First-principles data

2H-CuO2Y, -0.5% equibiaxial strain in (0001); AM05; total energy per atom referenced to zero strain 0.427 meV/atom; ⟨σ∥⟩ (tension positive) -0.899 GPa
HfSiSe4 (I41/amd); HSE06; theoretical minimum vertical band gap 1.845 eV
MgGa2O4 (magnesium gallium oxide) (Cmcm); rMS-RPBEl; theoretical minimum vertical band gap 3.387 eV
Sc2CS (R3m), +1% biaxial strain in the (0001) plane; vdW-DF; atomic volume 16.3 Å³/atom
RbBa2TaO5 (rubidium barium tantalum oxide) (Immm); PBEsol; modulus of rigidity (Hill average) 35.55 GPa; isotropic Young's modulus in the Voigt–Reuss–Hill (VRH) scheme 94.23 GPa; ν_VRH 0.325; longitudinal sound speed in the polycrystalline material 4.570 km/s; shear sound speed (polycrystalline) 2.326 km/s
Fe3Si (iron silicide) (I4/mmm); MACE-MPA-0 (machine-learned potential); highest Gamma-point phonon wavenumber of the calculated cell 311.4 1/cm
CsHO (Cmc21), +3% biaxial strain in the (001) plane; LDA; total energy per atom referenced to zero strain 4.149 meV/atom; ⟨σ∥⟩ (tension positive) 1.355 GPa
Ba4As2HBr (R-3m), +3% biaxial strain in the (0001) plane; r2SCAN+D4; static dielectric constant ε0 15.4
W3MoS2Se6 (P3m1), +1.5% biaxial strain in the (0001) plane, other dimensions held; r2SCAN+D3(BJ) (remark: without LO-TO splitting); highest phonon wavenumber at q = 0 (without LO–TO splitting) 417 1/cm
TaNbGeSi3 (P4mm); PBEsol+DMFT; max. long-lived d moment (PM state) 0.000 Bohr magnetons; largest instantaneous d-shell moment m_inst 1.723 Bohr magnetons; quasiparticle mass renormalization 1.036
K2CuIrH6 (potassium copper iridium hydride) (P-3m1), +0.5% equibiaxial strain in (0001); HSE06; strain along the (0001) plane normal 0.002 %
Ba3SrNb2O9 (barium strontium niobium oxide) (P-3m1), +1% [11-20] uniaxial strain; r2SCAN; theoretical minimum vertical band gap 3.477 eV